Q: What does MACE-MPA-0 (machine-learned potential) give for InSc2Mg (Pmmm, no. 47)?
A: The ΔEf is -0.26 eV/atom.

Q: What does DFT-PBEsol give for GaAl2BaSi (I4mm, no. 107)?
A: The ΔEf is -0.36 eV/atom.

Task: estimate the r²SCAN+D3(BJ) result for CaC4S4 (I41/amd, no. 141).
Answer: ΔEf -0.08 eV/atom

Task: estimate the SevenNet-0 (machine-learned potential) result for VTaNb (Imma, no. 74).
Answer: ΔEf 0.14 eV/atom

Q: What does DFT-PBEsol give for PbMn4Ba2Ge3 (Amm2, no. 38)?
A: The ΔEf is -0.13 eV/atom.

Q: What does MACE-MPA-0 (machine-learned potential) give for Ga2InBP4 (R3m, no. 160)?
A: The ΔEf is -0.10 eV/atom.

Task: estimate the r²SCAN+D3(BJ)-ATM result for Ba2O2Te (C2/m, no. 12).
Answer: ΔEf -2.04 eV/atom

Q: What does DFT-PBEsol give for GaIn3As3Sb (Cm, no. 8)?
A: The ΔEf is -0.15 eV/atom.